First-principles data

rev-vdW-DF2 run on hexagonal WAl5 (P6322), (0001)-oriented surface, outer planes as cut: Al3/Al2W/Al3/Al2W at depths of 0.0/2.2/4.4/6.6 Å (remark: not checked against measurements) finished: surface energy per unit area (at mid-range chemical potentials) = 1.37 J m-2, surface energy per unit area (Al-poor limit) = 1.45 J m-2, surface energy per unit area (Al-rich limit) = 1.30 J m-2